DFT results

gaseous GeMeCl3, name: trichloro(methyl)germane by ωB97M-V//ωB97X-D3(BJ) => chlorine 3p content of the orbital vacated by vertical electron removal 65 %, carbon 2p content of the orbital vacated by vertical electron removal 27 %, hole-orbital RMS radius (vertical ionisation) 2.2 Å
bare Ru(0001) slab, surface Ru atom (bonded to 9 Ru, and to S of the adsorbate; level with the adsorbate-free surface's top heavy atom) beside reacted PhSH (split into C6H5S (on Ru) and H (on Ru)), surface coverage 0.99 nm⁻² by RPBE ΔSCF on r2SCAN+rVV10 geometries (remark: its lab check passed, but had no case like this; other products may be lower) => Ru 3d5/2 core-level binding energy relative to EF (calibrated against one experimental peak) 279.77 eV, ΔBE(Ru 3d5/2) vs. the substrate peak -0.22 eV
H/Ge(111), band of the wag of AsH2 bonded to Ge (one mode per cell) at the reacting site after the step AsH3(g) + H* → AsH2* + H2(g) (at a surface Ge atom), cell area 1.2 nm² by r2SCAN+rVV10 (remark: the product may have lower forms) => wave number (harmonic) 588 cm-1, harmonic wavenumber after deuteration (H → D) 424 cm-1
unsupported 5-cation-layer HfO2 (111) slab cleaved from the centrosymmetric orthorhombic Pbcn phase, indices for (a, b, c) = (4.9, 5.7, 5.2) Å, 4 H2O(ads) per 48 Å² on each side by r2SCAN+rVV10 (remark: not checked against measurements; some molecules are loosely bound and turn easily; sensitive to the arrangement of H) => average cation Bader charge in cation layer 1 (counted from the surface with the higher vacuum level) 2.67 e, average cation Bader charge in cation layer 2 (counted from the surface with the higher vacuum level) 2.67 e, average cation Bader charge in cation layer 3 (counted from the surface with the higher vacuum level) 2.67 e, average cation Bader charge in cation layer 4 (counted from the surface with the higher vacuum level) 2.67 e, average cation Bader charge in cation layer 5 (counted from the surface with the higher vacuum level) 2.67 e
β-Si3N4(0001) surface terminated with 6.0 NH2 and 6.0 NH per nm², band of the Si-N stretch of NH2 bonded to Si (mixed with the motion of the slab's own bonds; 3 modes per cell) at the reacting site before the step N-H* + MoCl5 → N-MoCl4* + HCl, cell area 1.5 nm² by r2SCAN+rVV10 (remark: such values missed their lab check in r2SCAN+rVV10) => mean harmonic wavenumber weighted by IR intensity 833 cm-1, harmonic wavenumber after deuteration (H → D) 790 cm-1
gaseous WCl(NH2), name: amidochlorotungsten by CCSD(T)//ωB97X-D3(BJ) (remark: not checked against measurements; a ground state's spin is unsure) => vertical ionization energy 7.83 eV, adiabatic IP 7.32 eV, EA_vert 1.17 eV, electron affinity (adiabatic) 1.35 eV
amorphous indium gallium oxide with an atomic In:Ga ratio of 1:1, Ga atom (bonded to 4 O at 1.84 to 1.90 Å) (the lower in coupling of 2 such), defect-free, melt-quenched sample 1 by HSE06 on r2SCAN geometries (remark: such values missed their lab check; a learned potential made the glass; the sign means little, as η is near 1) => gallium-71 quadrupolar coupling C_Q -10.5 MHz
gaseous Nb(O)H2⁺, triplet, rearranged, cation of: dihydridooxoniobium by ωB97X-D3(BJ) (remark: a ground state's spin is unsure) => Hirshfeld charge on Nb 1.10 e, Hirshfeld charge on O -0.27 e, Hirshfeld charge on each H atom 0.09 e, Hirshfeld atomic spin population of niobium 1.98, Hirshfeld atomic spin population of oxygen -0.07, Hirshfeld spin population on each H atom 0.04
an adlayer of atomic Ti on Si/Ti-terminated Ti5Si3(0001), 1.44 nm² cell by rev-vdW-DF2 (remark: not checked against measurements; lies above a mixture of thinner and denser layers in rev-vdW-DF2; the program warned about an electronic state) => integral formation energy per adsorbate at 12.5 nm⁻², Ti(s) reference 0.07 eV
SrCa2In2Ge [Cmcm], r²SCAN geometry, a < b < c setting by HSE06 + Boltzmann transport with a constant mean free path (remark: not checked against measurements) => transverse orbital magnetoresistance Δρ/ρ at Bλ = 100 T nm (averaged over three axes) 0.60 %, transverse orbital magnetoresistance Δρ/ρ at Bλ = 1000 T nm (averaged over three axes) 29 %, orbital magnetoresistance with field parallel to current (average of three axes, B times mean free path = 100 T nm) 0.36 %, orbital magnetoresistance with field parallel to current (average of three axes, B times mean free path = 1000 T nm) 15 %
amorphous SiO2 with 4.1 OH per nm², benzoic acid adsorbed, 1.45 nm² cell by r2SCAN+rVV10 (remark: not checked against measurements; one patch of a glass that a learned potential made; the slab has a lower form) => ΔE_ads for the molecularly adsorbed state (negative = stable) -1.45 eV
Ti(CH3)CpCl2 adsorbed on Al-terminated Al3Ti(110) by RPBE//rev-vdW-DF2 (remark: the same calculation in rev-vdW-DF2 missed its lab check) => reaction energy to form it from solid titanium and gaseous CH4, HCl and H2 4.49 eV
dissociation of an isolated MoF3Cl2 molecule into MoF3Cl and Cl⁻ upon capture of a free electron by PBE0-D3(BJ)//ωB97X-D3(BJ) (remark: not checked against measurements) => reaction threshold energy from thermochemistry at 0 K -1.08 eV
wurtzite GaN [P63mc], complex formed by B on the Ga site and As on the N site, most stable geometry for each charge state by DFT-r2SCAN (remark: not checked against measurements) => E(+1/0) - E_VBM 0.25 eV, pressure coefficient of the (+1/0) transition level relative to the valence band maximum -3 meV/GPa, pressure coefficient of the energy separation from the (+1/0) level up to the CBM 39 meV/GPa
4H-SiC, complex formed by a missing C atom and Ge on the Si site, 4H polytype, charge -1, spin 1/2, on the hexagonal site of C and the hexagonal site of Si, about C1 symmetry, nucleus: Ge with 3 C at 1.99 to 2.02 Å, part of the defect, 2.97 Å from the atom with the most spin by DD-PBE0 on HSE06 geometries (remark: the isotropic part lacks core polarization) => ⁷³Ge Fermi contact hyperfine interaction -62.3 MHz, uniaxial part (A∥ − A_iso)/2 of the Ge-73 hyperfine tensor -3.91 MHz
YCo2B2 [I4/mmm] by DFT-r2SCAN (remark: not checked against measurements) => spin-summed Fermi surface area 21.3 Å⁻², average Fermi velocity 5.52 ×10⁵ m/s, g(EF), electronic density of states per atom at the Fermi level 0.293 states/(eV atom)
interstitial hydrogen close to the interface of nitridated SiO2 on the polar faces of 4H-SiC, 1.2 Å into the amorphous SiO2 from interface 2, the C face, (000-1), of 4H-SiC against nitrided SiO2, bonded to 1 N at charge +1, bonded to 1 O at charge -1 by TASK (remark: one site in one model; a metastable level in HSE06; the H stays a proton, with its electrons on the stack's own atoms; its depth differs with its charge; the same calculation in HSE06 missed its lab check) => +1/0 trap level above the valence band edge of 4H-SiC 1.61 eV
gas-phase dissociative electron attachment e⁻ + SnMe3(NHMe) → SnMe2(NHMe)⁻ + CH3 by B2GP-PLYP-D3(BJ)//ωB97X-D3(BJ) (remark: not checked against measurements) => reaction threshold energy from thermochemistry at 0 K 1.15 eV
Ge–O bond cleavage in GeH2(SiH3)-OH (a cluster model of SiGe) by HCl in aqueous solution, with 3 extra water molecules treated explicitly, 1 mol L⁻¹ preassembled etchant, via an associative pathway by r2SCAN-D4/SMD//B3LYP-D4 (remark: this method missed its lab check) => Gibbs energy of activation at 25 °C taken as the largest increase from the reactants or any preceding minimum 23.1 kJ/mol, log₁₀(k_TST/s⁻¹) per bond (25 °C, [preassociated etchant] = 1 M) 8.8
Cl-terminated Si0.5Ge0.5(100)-(2×1) (one Cl per dimer atom) after adsorption of 3.3 O atoms/nm², removal of one surface atom as SiCl(g), 1.23 nm² surface cell by r2SCAN+rVV10 (remark: not checked against measurements; a rebuilt layer, which a real surface needn't reach; an upper bound; one random arrangement of the alloy) => removal energy at the easiest site found, with any ligands taken from the surface 5.78 eV
α-Al2O3 [R-3c], As on Al's site by DD-RSH-CAM (remark: the host's gap may be too wide) => E(−2/−4) - E_VBM 8.69 eV, E_CBM - E(−2/−4) 1.29 eV
gas-phase reaction CrO2(OH)2 → CrO2(OH) + OH by CCSD(T)//PBE0-D3(BJ) (remark: not checked against measurements; a large T1 diagnostic) => DH_298 (bond dissociation enthalpy) 340.4 kJ/mol
ionizing electron–MoCl(CO)5 collision in the gas phase that yields the MoCl(CO)4 cation, a neutral CO fragment and 2 free electrons by r2SCAN-D4//ωB97X-D3(BJ) (remark: not checked against measurements; a ground state's spin is unsure) => reaction threshold energy from thermochemistry at 0 K 9.27 eV
CH3CHCHC adsorbed on TiN(100) exposing both N and Ti atoms by RPBE//rev-vdW-DF2 (remark: the same calculation in rev-vdW-DF2 missed its lab check) => formation energy (reference species: CH4(g), H2(g)) 6.33 eV
HF + GeH(GeH3)3 → GeF(GeH3)3 + H2 (in water), non-ionized species at 1 mol·L⁻¹ in pure water, solvent not modeled explicitly by PBE0-D3(BJ)/SMD//B3LYP-D4 (remark: checked against only a few measurements; the continuum hydrates HF too weakly) => reaction Gibbs energy ΔrG at 25 °C -15.7 kJ/mol
aqueous cleavage of the Si-Si bond of SiF-Si at a corner of a ten-atom cage cut from silicon and capped with H, as on a (111) face (a cluster model of silicon) by water, pure water, 3 explicit water molecules added, via the associative pathway by ωB97M-V/SMD//B3LYP-D4 (remark: this method missed its lab check; the change with temperature is unreliable; a lower path may exist) => Gibbs energy of activation at 80 °C taken as the largest increase from the reactants or any preceding minimum 110.4 kJ/mol, log10 of the Eyring rate constant per bond (s⁻¹) in pure water at 80 °C -3.5, Gibbs energy of activation at 160 °C taken as the largest increase from the reactants or any preceding minimum 123.6 kJ/mol, log10 of the Eyring rate constant per bond (s⁻¹) in pure water at 160 °C -1.9
dissociation of adsorbed CH2NH into adsorbed CH2N and H on Co(0001) by harmonic transition-state theory on rev-vdW-DF2 (remark: this method missed its lab check on barriers) => log10 of the forward rate constant in s⁻¹ at 200 °C 6.8, log10 of the forward rate constant in s⁻¹ at 300 °C 7.9, log10 of the forward rate constant in s⁻¹ at 400 °C 8.8, base-10 logarithm of the per-site reverse rate constant in s⁻¹ at 300 °C and unit coverages 3.0, log10 of the reactive uptake coefficient per gas-surface collision at T = 300 °C 0.0
chlorine at the Σ5 [001](210) symmetrical tilt grain boundary in fcc iridium, substitutional at Ir site, 1.21 solute atoms/nm² by PBEsol + Landauer transport (remark: the same calculation in r2SCAN missed its lab check on pure metals' clean boundaries) => change in specific resistance relative to the clean grain boundary 0.042 fΩ m², Sharvin-corrected specific resistance 0.493 fΩ m², average probability of electron reflection 50.4 %, G/A (Landauer) 1.024 ×10¹⁵ S/m²
Ni2Al3 [P-3m1], Mg on Al's site, the 2d Al site by r2SCAN + defect scattering theory (remark: not checked against measurements) => direction-averaged residual resistivity per atomic percent in the dilute limit 2.47 μΩ cm per at.%, a-axis residual resistivity per atomic percent in the dilute limit 1.79 μΩ cm per at.%, c-axis residual resistivity per atomic percent in the dilute limit 3.82 μΩ cm per at.%
bcc Nb, substitutional Si by DFT-r2SCAN (remark: the same calculation in PBEsol missed its lab check) => elastic dipole P, with Pij = P δij (positive for expansion of the host) -6.4 eV
ZrO2:Ge (Pca2₁, Ge on 6.25% of cation sites), (111) film, +2% biaxial strain, Zr30Ge2O64 SQS cell, single domain, axis 1 = long axis, axis 3 ∥ P (fluorite reference) by DFT (LDA) (remark: not checked against measurements) => elastic stiffness constant C11 292 GPa, elastic stiffness constant C22 364 GPa, elastic stiffness constant C33 375 GPa, elastic stiffness constant C23 128 GPa, elastic stiffness constant C13 95 GPa, elastic stiffness constant C12 114 GPa
monocation [Ru(C2H4NO2)2(H2O)2]⁺ in water solution, octahedral, doublet, ligand bound by 2 amine N and 2 carboxyl O; ligand, in any protonation state: glycinate by ωB97M-V/SMD//B3LYP-D4 with no outer waters => Ru partial atomic charge (IAO) 1.28 e, mean intrinsic atomic orbital charge per glycinate ligand -0.35 e, IAO group charge averaged over the water ligands 0.21 e, maximum hydrogen IAO charge 0.449 e, spin population at the Ru center 0.91